formula & case & theory & remark & result \\
\hline
conversion of the SiCl$_2$OC(CH$_3$)(CHC(CH$_3$)(O)) adsorbate to acetylacetonate and SiCl$_2$ adspecies at the Si-terminated (011) face of IrSi (Miller indices for a unit cell with b < a < c) & acac: acetylacetonate & harmonic transition-state theory on rev-vdW-DF2 & this method missed its lab check on barriers & decadic logarithm of the forward rate coefficient in s⁻¹ at 200 °C 4.9; decadic logarithm of the forward rate coefficient in s⁻¹ at 300 °C 6.3; decadic logarithm of the forward rate coefficient in s⁻¹ at 400 °C 7.3; log10 of the reverse rate constant in s⁻¹ at 300 °C, per site at unit coverages 4.5 \\
180° polarization domain wall on the (010) plane of orthorhombic Zr$_{0.875}$Ti$_{0.125}$O$_2$ (space group No. 29, Pca2_1) & tetragonal component conserved, polar layers matched across the boundary, one sample of random alloy disorder on 216 sites & HSE06 on r2SCAN+rVV10 geometries & not checked against measurements; the walls aren't all flat & wall energy 151 mJ/m² \\
methylated amorphous SiO2 (a model of SiOCH), with 2.8 Si-CH3 and 1.4 OH per nm², carrying the product of O-H* + Ru(dmbd)(CO)3 → O-Ru(CO)3(dmbd·H)* & reaction Ru(CO)3(dmbd·H)* + H2 → Ru(CO)2(dmbd·H)(H2)* + CO, 1.45 nm² supercell, gas pressure 10 Pa & transition-state theory on r2SCAN+rVV10 & not checked against measurements; one patch of a glass that a learned potential made; the ligand could probably leave far faster unaided; the saddle may be that of another motion; the slab may have a lower form; with estimated vibrations & log10 of the pre-exponential factor for the reaction from the adsorbed state in s⁻¹ at 250 °C 11.5; decadic logarithm of the rate coefficient in s⁻¹ for reaction out of the adsorbed state at 250 °C -2.9 \\
bare Ru(0001) surface & reaction SiH2(NEt2)2 → SiH(NEt2)2* + H* (SiH2(NEt2)2 = bis(diethylamino)silane), 1.57 nm² supercell, gas pressure 10 Pa & transition-state theory on optB88-vdW//r2SCAN+rVV10 & r2SCAN+rVV10 missed its lab check on sticking probabilities; an upper limit; no saddle was found & log₁₀ of the net reaction rate per surface site (s⁻¹) at 150 °C, side reactions ignored 4.3; log₁₀ of the net reaction rate per surface site (s⁻¹) at 250 °C, side reactions ignored 4.2; log₁₀ of the net reaction rate per surface site (s⁻¹) at 350 °C, side reactions ignored 4.2; log₁₀ of the net reaction rate per surface site (s⁻¹) at 450 °C, side reactions ignored 4.2 \\